ordered Cd0.5Zn0.5S0.5Se0.5 [P3m1, #156], -1.6% biaxial strain in the (0001) plane
functional: DFT (PBEsol)
volume: 23.0 Å³/atom